Calculated properties

PBE run on Cd2MgTe4Zn (Cm), (001) in-plane biaxial strain of +2%, no out-of-plane cell relaxation finished: average distance from each atom to its closest neighbor = 2.802 Å, minimum distance from Cd to its nearest neighbors = 2.869 Å, distance from cadmium to the furthest atom in its first coordination sphere = 2.908 Å
PBEsol run on AlMgO4Sc (R3m), uniaxial [11-20] strain of +1.6%, laterally clamped finished: E(ε) − E(0) = 2.086 meV per atom, σ_uniaxial (tensile > 0) = 4.250 GPa